First-principles data

V3Mo2 [I4/mmm], on the lattice of Ti3Mo2
functional: r2SCAN
density of states within about 0.2 eV of the Fermi level: 1.131 states/eV per atom
Drude plasma energy (mean over directions): 5.780 eV
Drude plasma energy (in the basal plane): 6.091 eV
Drude plasma energy (along c): 5.101 eV
resistivity times mean free path, ρλ (mean over directions): 7.077 10⁻¹⁶ Ω m²
resistivity times mean free path, ρλ (in the basal plane): 6.275 10⁻¹⁶ Ω m²

GaSc₂ [No. 139]
functional: PBEsol+SOC
density of states within about 0.2 eV of the Fermi level: 1.000 states/eV per atom
mean Fermi velocity: 2.421 10⁵ m/s

MnNa₂SSnTe₃ [No. 8]
functional: HSE06
net magnetic moment: 0.59 μB per atom

CdPb₄S₃Se₂ [No. 107], ε_biax = +2.25% in the (110) plane
functional: r2SCAN
remark: without LO-TO splitting
highest zone-center phonon frequency: 221 cm⁻¹

HfLiNO [No. 59], at the lattice parameters of LiTiNO
functional: HSE06
mean distance to the nearest neighbour: 2.031 Å
mean distance from the Hf site to its 6 nearest neighbours: 2.073 Å

O₄SnZr [No. 19]
functional: N12
mean electronic relative permittivity: 5.207
long-wavelength refractive index (mean over directions): 2.282

GaNbZn₂ [No. 123], -2.25% [100] uniaxial strain
functional: HSE06
lowest optical phonon at the zone centre (negative if imaginary): 152.4 cm⁻¹

InLuSe₂ [No. 160]
functional: rVV10
hole mass (harmonic mean over directions): 0.215 m_e

NbS2F2 [P-1], at 2 GPa
functional: rVV10
remark: without LO-TO splitting
highest zone-center phonon frequency: 560 cm⁻¹

ordered In₀.₇₅Ga₀.₂₅Bi [No. 115]
functional: PET-OMAD-S (machine-learned potential)
lowest optical phonon at the zone centre (negative if imaginary): 22.42 cm⁻¹

YSc5WO12 [P1], -1% biaxial strain in the (001) plane
functional: PET-OMAD-S (machine-learned potential)
volume: 11.4 Å³ per atom

HgZn2SeTe2 [Imm2], -0.5% uniaxial strain along [010]
functional: Stillinger-Weber (force field)
volume: 28.1 Å³ per atom

chalcopyrite As₂GeZn [No. 122]
functional: PBEsol
lattice constant a: 5.655 Å
lattice constant c: 11.19 Å
density: 5.344 g/cm³
mean distance to the nearest neighbour: 2.438 Å
lab value: a = 5.672, c = 11.153 Å (chalcopyrite, 298 K), density 5.26 g/cm³ (298 K, pycnometry)

Ba₂N₄SnZr [No. 82]
functional: PET-OMAD-S (machine-learned potential)
elastic constant C44: 31.63 GPa
Poisson's ratio (Hill average): 0.369
longitudinal speed of sound in a polycrystal: 4.187 km/s
transverse speed of sound in a polycrystal: 1.908 km/s
elastic Debye temperature: 240.8 K

B₃InN₄ [No. 115]
functional: BLYP
remark: doubtful
hole mass (harmonic mean over directions): 0.832 m_e

C₃Ta₂Zr [No. 71]
functional: HSE06
remark: doubtful: it includes the strain energy of another functional's geometry
formation energy: -0.86 eV per atom

Se₂Ta [No. 166], -2.25% [112̄0] uniaxial strain
functional: LDA
density of states within about 0.2 eV of the Fermi level: 0.547 states/eV per atom
mean Fermi velocity: 5.020 10⁵ m/s
energy relative to the unstrained cell: 4.694 meV/atom
uniaxial stress, positive in tension: -3.343 GPa

InScGaAl2N5 [Cm]
functional: r2SCAN
volume: 12.3 Å³ per atom

CCdZr₃ [No. 221]
functional: r2SCAN+rVV10
calculated band gap: 0.00 eV

Ni₃Ru₂ [No. 12]
functional: r2SCAN
density of states within about 0.4 eV of the Fermi level: 1.208 states/eV per atom
spin polarisation near the Fermi level: -36.71 %
largest spin moment on one atom: 0.818 μB

BaC₂IrRh [No. 119]
functional: r2SCAN-L
calculated band gap: 0.00 eV

Br₃HgLi [No. 12], ε_biax = +0.5% in the (001) plane
functional: CHGNet 0.3.0+D3(BJ) (machine-learned potential)
remark: without LO-TO splitting
highest zone-center phonon frequency: 224 cm⁻¹

chalcopyrite As₂CdSn [No. 122], ε_biax = +0.8% in the (110) plane
functional: PBEsol
lowest optical phonon at the zone centre (negative if imaginary): 41.53 cm⁻¹

ordered Mg₀.₂₅Zn₀.₇₅S₀.₅Se₀.₅ [No. 160], +0.5% [0001] uniaxial strain
functional: MACE-MPA-0 (machine-learned potential)
volume: 22.8 Å³ per atom